Simulation summary

## fcc Ir Σ5(001) twist GB with N solute, interstitial solute, 1.35×10¹⁴ atoms/cm²
r²SCAN results
nearest-neighbour N–Ir spacing (minimum): 1.93 Å
N solute Bader net charge: -0.91 e
extra boundary-normal displacement of the grains compared with the clean boundary (positive = expansion): 0.05 Å